Calculated properties

When Rh2Si2Y (I4/mmm, #139) (r2SCAN-optimized geometry) is calculated with DFT-r2SCAN, the mean Fermi velocity v_F is 5.94 ×10⁵ m/s. We ran DFT-r2SCAN on CuGaZr (P63/mmc, #194) (r2SCAN-optimized geometry) (remark: the lattice has imaginary phonons at 295 K in one or more functionals) and found that its mean Fermi velocity v_F is 4.45 ×10⁵ m/s. We ran DFT-HSE06 on La2BiO2 (I4/mmm) (r2SCAN structure) and found that its mean Fermi velocity v_F is 11.4 ×10⁵ m/s. When L12 LaSn3 (r2SCAN-optimized geometry) is calculated with DFT-HSE06, the mean Fermi velocity v_F is 11.1 ×10⁵ m/s. We ran DFT-PBEsol on InPtY (P-62m, #189) (r2SCAN-optimized geometry) and found that its mean Fermi velocity v_F is 4.56 ×10⁵ m/s. We ran DFT-HSE06 on Hg7K2 (P-3m1, #164) (r2SCAN-optimized geometry) and found that its mean Fermi velocity v_F is 8.86 ×10⁵ m/s. We ran DFT-HSE06 on WC-type TeZr (r2SCAN-optimized geometry) (remark: its Fermi surface is small, so slight doping could change this greatly) and found that its mean Fermi velocity v_F is 4.11 ×10⁵ m/s. When InPt2Y (P63/mmc, #194) (r2SCAN-optimized geometry) is calculated with DFT-HSE06, the mean Fermi velocity v_F is 7.02 ×10⁵ m/s. We ran LAK on Al4Pt13Y6 (Im-3m, #229) (r2SCAN-optimized geometry) and found that its mean Fermi velocity v_F is 4.83 ×10⁵ m/s. We ran r2SCAN+SOC on Re7B3 (P63mc) (r2SCAN structure) and found that its mean Fermi velocity v_F is 2.79 ×10⁵ m/s. When ScCuSi (P-62m) (r2SCAN structure) is calculated with LAK, the mean Fermi velocity v_F is 4.35 ×10⁵ m/s. When C7Lu4 (P21/c, #14) (DFT-r2SCAN optimised structure, a_0 < c_0 < b_0) is calculated with DFT-r2SCAN (remark: its Fermi surface is small, so slight doping could change this greatly; it has a gap, or nearly one, in some functional, so may be no metal), the mean Fermi velocity v_F is 4.25 ×10⁵ m/s. When Mo3Sb7 (Im-3m, #229) (r2SCAN-optimized geometry) is calculated with DFT-PBEsol, the mean Fermi velocity v_F is 2.50 ×10⁵ m/s. We ran r2SCAN+SOC on Ge5Ru3Y2 (Ibam, #72) (relaxed using the r2SCAN functional, c the shortest axis and b the longest) and found that its mean Fermi velocity v_F is 3.59 ×10⁵ m/s. When LuRu2Si2 (I4/mmm) (r2SCAN structure) is calculated with LAK, the mean Fermi velocity v_F is 5.85 ×10⁵ m/s. When Mo6Se8Sn Chevrel phase (r2SCAN-optimized geometry) is calculated with DFT-PBEsol, the mean Fermi velocity v_F is 1.98 ×10⁵ m/s. We ran DFT-HSE06 on Ir3Si (I4/mcm, #140) (r2SCAN-optimized geometry) and found that its mean Fermi velocity v_F is 3.78 ×10⁵ m/s. We ran DFT-r2SCAN on AsB2Ir5Mg2 (P4/mbm, #127) (r2SCAN-optimized geometry) and found that its mean Fermi velocity v_F is 6.19 ×10⁵ m/s. When BiPtSe (P213) (r2SCAN structure) is calculated with DFT-PBEsol, the mean Fermi velocity v_F is 5.10 ×10⁵ m/s. We ran DFT-r2SCAN on In11La5Ni6 (Cmmm, #65) (relaxed using the r2SCAN functional, c the shortest axis and b the longest) and found that its mean Fermi velocity v_F is 3.60 ×10⁵ m/s. We ran LAK on LaCu4P3 (P4/nmm) (r2SCAN structure) and found that its mean Fermi velocity v_F is 5.97 ×10⁵ m/s. When LaLiSn2 (Cmcm, #63) (relaxed using the r2SCAN functional, c the shortest axis and b the longest) is calculated with DFT-PBEsol, the mean Fermi velocity v_F is 6.21 ×10⁵ m/s. We ran r2SCAN+SOC on La3Ni4Si4 (Immm) (r2SCAN structure, axes a < b < c) and found that its mean Fermi velocity v_F is 3.40 ×10⁵ m/s. We ran r2SCAN+SOC on MgNi2Sn (Fm-3m, #225) (r2SCAN-optimized geometry) and found that its mean Fermi velocity v_F is 7.09 ×10⁵ m/s. We ran DFT-HSE06 on Ge8Ni5Sc9 (Immm, #71) (r2SCAN-relaxed structure, a < b < c) and found that its mean Fermi velocity v_F is 3.77 ×10⁵ m/s. When Y2Ir3Ge5 (Ibam) (r2SCAN structure, axes c < a < b) is calculated with DFT-PBEsol, the mean Fermi velocity v_F is 3.71 ×10⁵ m/s. When ScPtIn (P-62m) (r2SCAN structure) is calculated with DFT-HSE06, the mean Fermi velocity v_F is 5.37 ×10⁵ m/s. When Y3Cu4Si4 (Immm) (r2SCAN structure, axes a < b < c) is calculated with LAK, the mean Fermi velocity v_F is 6.13 ×10⁵ m/s. When C49 Si2Zr (relaxed using the r2SCAN functional, c the shortest axis and b the longest) is calculated with DFT-HSE06, the mean Fermi velocity v_F is 7.63 ×10⁵ m/s. We ran DFT-PBEsol on La3In4Ge (I4/mcm) (r2SCAN structure) and found that its mean Fermi velocity v_F is 2.90 ×10⁵ m/s. When CdMg3 (P63/mmc, #194) (r2SCAN-optimized geometry) is calculated with LAK, the mean Fermi velocity v_F is 10.7 ×10⁵ m/s. When Ge2Hf (Cmcm, #63) (relaxed using the r2SCAN functional, c the shortest axis and b the longest) is calculated with DFT-HSE06, the mean Fermi velocity v_F is 7.51 ×10⁵ m/s.